Within PBEsol+DMFT at 600 K with a fixed double counting, paramagnetic, Li2CuFeO4 (I-4m2) (double counting: fixed, bands: pbesol, kelvin: 600) is found to have a PM-state E_gap (DMFT) of 0.0 eV, a largest screened local moment along one axis from paramagnetic DMFT of 3.78 μB and a maximum root-mean-square z component of the instantaneous local moment in DMFT of 3.90 μB.